First-principles data

[r2SCAN+rVV10] C2H2Cs2N10 [P2_12_12_1, no. 19]: n(Cs 5p) per atom summed over filled states = 6.0, centroid of the occupied Cs 5p PDOS (E_VBM = 0) = -6.73 eV, n(C 2p) per atom summed over filled states = 2.1, centroid of the occupied C 2p PDOS (E_VBM = 0) = -6.13 eV, n(N 2p) per atom summed over filled states = 3.5, centroid of the occupied N 2p PDOS (E_VBM = 0) = -4.09 eV